First-principles data

1. m-HfO2, interstitial Cu adjacent to Ba at the Hf position, charge 0, spin 1/2, about C1 symmetry, nucleus: Hf with 7 O at 2.05 to 2.30 Å, 3.8 Å from the atom with the most spin: HSE06 (remark: hardly checked against measurements for such a metal; the isotropic part lacks core polarization) principal ¹⁷⁷Hf hyperfine value (smallest in size) 4.32 MHz, principal ¹⁷⁷Hf hyperfine value (middle in size) 4.36 MHz, principal ¹⁷⁷Hf hyperfine value (largest in size) 7.32 MHz